Computed values

* pristine Ru(10-10), MoCl5 adsorbed, slab cell with a surface area of 0.92 nm²: r2SCAN+rVV10 (remark: r2SCAN+rVV10's magnetism here may be an artefact) adsorption-induced change in cell dipole moment, positive with the positive end outward -0.50 e Å, adsorbate-induced work function shift 1.01 eV, ZPE correction to E_ads 0.03 eV, molar entropy of adsorption (harmonic) at 250 °C and 1 bar -213 J/(mol K)
* amorphous HfO2 with 6.7 OH per nm², reaction Hf(NMe2)4 → HfC8H24N4(H)* (in which the surface's O-H bond parts, with what it took from the surface in brackets; Hf(NMe2)4 = tetrakis(dimethylamido)hafnium) at a full inhibitor layer of HCOOH (bound by HCOOH + OH* → CHO2* + H2O; 6.7 per nm²), less one molecule per cell,, 1.19 nm² cell, gas at 10 Pa: transition-state theory on rev-vdW-DF2//r2SCAN+rVV10 (remark: not checked against measurements; an unconfirmed saddle; one patch of a glass that a learned potential made; the product can fall back, so it assumes a further step that takes 1 s; with estimated vibrations) log10 of the site-normalised net rate (s⁻¹) at 150 °C, parallel reactions not considered -12.7, log10 of the site-normalised net rate (s⁻¹) at 250 °C, parallel reactions not considered -14.3, log10 of the site-normalised net rate (s⁻¹) at 350 °C, parallel reactions not considered -15.3
* bare (100) face of TiN, reaction RuCpEt(CO)2 → Ru(C5H5)(CO)2* + Et* (RuCpEt(CO)2 = dicarbonyl(cyclopentadienyl)(ethyl)ruthenium) at a full inhibitor layer of acetic acid (bound by AcOH → C2H3O2* + ½ H2; 5.6 per nm²), 1.78 nm² supercell, gas pressure 10 Pa: transition-state theory on optB88-vdW//r2SCAN+rVV10 (remark: not checked against measurements; a product has no bond to the surface, and might desorb; an unconfirmed saddle; other bonds change too; with estimated vibrations) log10 of the back-reaction rate constant in s⁻¹ at 250 °C 9.3
* bare W(110), reaction MoCl5 → MoCl4* + Cl* at a full inhibitor layer of imidazole (bound by imidazole → C3H3N2* + ½ H2; 6.1 per nm²), less one molecule per cell,, 1.48 nm² cell, gas at 10 Pa: transition-state theory on optB88-vdW//r2SCAN+rVV10 (remark: not checked against measurements; each molecule is taken to wait as the bound ion; the adsorbed precursor is ionized, so this holds only at about one per cell; the inhibitors move aside, over an unknown barrier; the product can fall back, so it assumes a further step that takes 1 s; with estimated vibrations) log10 of the site-normalised net rate (s⁻¹) at 250 °C, parallel reactions not considered -6.3, log10 of the site-normalised net rate (s⁻¹) at 400 °C, parallel reactions not considered -5.1, log10 of the site-normalised net rate (s⁻¹) at 550 °C, parallel reactions not considered -4.3
* amorphous SiO2 with 4.1 OH/nm², HfCl4 adsorbed on a full inhibitor layer of phenylphosphonic acid (bound by PhPO3H2 + OH* → PC6H6O3* + H2O; 3.4 per nm²), slab cell with a surface area of 1.45 nm²: HSE06-D3(BJ)//r2SCAN+rVV10 (remark: not checked against measurements; includes a rearrangement of the surface; one patch of a glass that a learned potential made; the slab has a lower form) molecular adsorption energy, E(surface + molecule) − E(surface) − E(molecule) -1.57 eV
* non-crystalline Si3N4 with 4.3 surface NH2 and 4.3 surface NH per square nanometer, reaction [C6H5O]* + HfCl4 → Cl* + [C6H5O]HfCl3 at a full inhibitor layer of phenol (bound by phenol → C6H5O* + H*; 1.7 per nm²), slab cell with a surface area of 1.16 nm²: r2SCAN+rVV10 (remark: not checked against measurements; its edge-sharing tetrahedra may be unusually reactive; one patch of a glass that a learned potential made; the slab has a lower form) ΔE_TS (vs. separated reactants) 0.13 eV, transition-state energy relative to the adsorbed state 2.10 eV, reaction energy with the products still adsorbed, referenced to the separated reactants -0.69 eV, energy of the separated products relative to the separated reactants 0.44 eV
* pristine Mo(110), H2 adsorbed on a full inhibitor layer of C6H6 (bound by C6H6 → C6H5* + ½ H2; 2.6 per nm²), 1.54 nm² supercell, gas pressure 10 Pa: transition-state theory on r2SCAN+rVV10 (remark: this method missed its lab check on layers' densities and losses) log10 θ_eq of the intact molecule at 250 °C, neglecting reactions -8.0
* pristine Cu(100), bis(ethylcyclopentadienyl)ruthenium adsorbed on a full inhibitor layer of butanethiol (bound by BuSH → C4H9S* + ½ H2; 5.9 per nm²), less one molecule per cell,, 1.01 nm² supercell, gas pressure 10 Pa: transition-state theory on rev-vdW-DF2//r2SCAN+rVV10 (remark: not checked against measurements; crowded by its periodic images; the reference layer relaxed to a lower form; with estimated vibrations) log10 θ_eq of the intact molecule at 250 °C, neglecting reactions -9.1
* amorphous Al2O3 with 7.2 OH per nm², reaction O-H* + MoF6 → O-MoF5* + HF at a full inhibitor layer of acetic acid (bound by AcOH + OH* → C2H3O2* + H2O; 5.4 per nm²), 1.11 nm² cell: HSE06-D3(BJ)//r2SCAN+rVV10 (remark: not checked against measurements; from a constrained structure, not a true saddle; one patch of a glass that a learned potential made; the constraint may raise the top; the inhibitors move aside, over an unknown barrier; the reference layer relaxed to a lower form; the slab has a lower form; the true top may be higher) change in transition-state energy on inhibition, inhibited minus uninhibited, most favourable site on each surface 3.36 eV